Q: What does ωB97M-V//ωB97X-D3(BJ) give for the gas-phase dissociative electron attachment e⁻ + GaH(NEtMe) → GaH + NEtMe⁻ (remark: not checked against measurements)?
A: The 0 K thermochemical limit for the reaction is 0.94 eV.

Q: What does r²SCAN-D4//ωB97X-D3(BJ) give for the gas-phase dissociative electron attachment e⁻ + Si(nBu)Cl2 → SiCl2 + nBu⁻ (remark: not checked against measurements)?
A: The 0 K thermochemical limit for the reaction is 2.19 eV.

Q: What does PBE0-D3(BJ)//ωB97X-D3(BJ) give for the gas-phase dissociative electron attachment e⁻ + InMe2(dmae) → InMe(dmae)⁻ + CH3 (dmae: 2-dimethylaminoethoxo) (remark: not checked against measurements)?
A: The 0 K thermochemical limit for the reaction is 1.42 eV.

Task: estimate the PBE0-D3(BJ)//ωB97X-D3(BJ) result for the reaction PO2H(g) + e⁻ → PO2(g) + H⁻(g) (remark: not checked against measurements).
Answer: 0 K thermochemical limit for the reaction 2.72 eV